Calculated properties

At the mBEEF level, SrGe2Sb2 (space group R-3m) shows a formation energy of -0.27 eV per atom.